{"compound": "AlN(101̄0) with one NH₂ on each top Al and one H on each top N, with adsorbed ZrCl₄", "system": "1.08 intact molecules per nm²", "method": "RPBE-D3//r2SCAN+rVV10", "remark": "not checked against measurements", "adsorption energy, defined as E(adsorbate/surface) − E(surface) − E(free adsorbate) [eV]": -1.94}
{"compound": "CH₂CCHCCH on the Sc/Si-terminated ScSi(010) surface (c < a < b setting)", "method": "RPBE//rev-vdW-DF2", "remark": "the same calculation in rev-vdW-DF2 missed its lab check", "energy of adsorption (negative = exothermic) [eV]": -2.30, "E_f (vs. CH₄(g), H₂(g)) [eV]": 7.34}
{"compound": "B₂H₆ adsorbed at the bare (001) face of monoclinic HfO₂", "system": "0.95 intact molecules per nm²", "method": "HSE06-D3//r2SCAN+rVV10", "remark": "not checked against measurements; the surface is metastable, as it has a lower form; at best metastable, as a reacted form is lower in r2SCAN+rVV10; a bond of the surface opens", "adsorption energy, defined as E(adsorbate/surface) − E(surface) − E(free adsorbate) [eV]": -0.97}
{"compound": "Ta(NtBu)(NEt2)3 adsorbed on hydroxylated bixbyite In2O3(111), with 3.4 bridging OH per nm²", "system": "coverage 0.56 per nm², intact", "method": "r2SCAN+rVV10", "remark": "not checked against measurements", "adsorption energy, defined as E(adsorbate/surface) − E(surface) − E(free adsorbate) [eV]": -1.58}
{"compound": "H2O adsorbed on Ru(10-15) precovered with 1.8 PhEt per nm²", "system": "1.69 nm² cell, PhEt: ethylbenzene", "method": "RPBE//rev-vdW-DF2", "remark": "the same calculation in rev-vdW-DF2 missed its lab check on clean surfaces", "energy of adsorption (negative = exothermic) [eV]": -0.14}
{"compound": "Mo(C₆H₆)₂* on Si-terminated tetragonal MoSi₂(112) with Mo* preadsorbed at 19.4 nm⁻²", "system": "lateral cell area: 1.65 nm²", "method": "optB88-vdW//rev-vdW-DF2", "remark": "the same calculation in rev-vdW-DF2 missed its lab check on clean surfaces; the surface itself rearranges; an adsorbed state may be short-lived", "energy of adsorption (negative = exothermic) [eV]": -6.34}
{"compound": "SiCl₄ adsorbed on the Si-terminated (110) face of Mo₃Si after preadsorption of 3.7 N(CH₃)₂ species per nm²", "system": "lateral cell area: 1.35 nm²", "method": "optB88-vdW//rev-vdW-DF2", "remark": "the same calculation in rev-vdW-DF2 missed its lab check on clean surfaces; the search may have missed a lower arrangement of the layer", "energy of adsorption (negative = exothermic) [eV]": -0.44, "adsorption energy difference from the bare surface (positive if weaker) [eV]": 0.10}
{"compound": "PF₃ adsorbed on Si-terminated IrSi(011) (b < a < c) precovered with 10.2 P nm⁻²", "system": "lateral cell area: 1.57 nm²", "method": "r2SCAN+rVV10//rev-vdW-DF2", "remark": "the same calculation in rev-vdW-DF2 missed its lab check on clean surfaces; the surface itself rearranges; the layer rearranges into a higher form than its reference, and a lower one may exist", "energy of adsorption (negative = exothermic) [eV]": -0.80, "adsorption energy difference from the bare surface (positive if weaker) [eV]": 0.89}
{"compound": "Rh(EtCp)(CO)2 adsorbed on Rh(111) precovered with 7.6 CO per nm²", "system": "1.57 nm² cell", "method": "r2SCAN+rVV10//rev-vdW-DF2", "remark": "the same calculation in rev-vdW-DF2 missed its lab check on clean surfaces; the slab's lower magnetic state isn't used", "energy of adsorption (negative = exothermic) [eV]": -3.56}
{"compound": "atomic Cl adsorbed on Co/Si-terminated CoSi(100) precovered with 1.3 iPr-amd per nm²", "system": "1.56 nm² cell, iPr-amd: N,N'-diisopropylacetamidinate", "method": "optB88-vdW//rev-vdW-DF2", "remark": "the same calculation in rev-vdW-DF2 missed its lab check on clean surfaces", "energy of adsorption (negative = exothermic) [eV]": -3.53}
{"compound": "CH4 adsorbed on fluorinated anatase TiO2(001), with 4.7 terminal F per nm²", "system": "coverage 0.78 per nm², intact", "method": "ωB97M-V//r2SCAN+rVV10", "remark": "not checked against measurements; the real surface's reconstruction is left out", "adsorption energy, defined as E(adsorbate/surface) − E(surface) − E(free adsorbate) [eV]": -0.18}
{"compound": "NF₃ adsorbate on the (010) face of fluorinated β-Ga₂O₃, 2.9 terminal F/nm² and 8.7 bridging F/nm²", "system": "0.73 intact molecules per nm²", "method": "rev-vdW-DF2//r2SCAN+rVV10", "remark": "not checked against measurements; the surface is metastable, as it has a lower form", "adsorption energy, defined as E(adsorbate/surface) − E(surface) − E(free adsorbate) [eV]": -0.31}